NV⁻ in diamond with side Ge at (−1, −1, 0)% strain, 3% ¹³C was studied in PBE (216 sites) and PyCCE, where its nuclear memories per centre equals 0.956 and its Ramsey time T2* equals 0.513 µs.

Within r2SCAN hyperfine tensors, the NV⁻ defect in 3C-SiC with germanium as the cap atom and an isotopic composition of 1.3% carbon-13 and 3.3% silicon-29 is found to have a nuclear memories per centre of 0.629.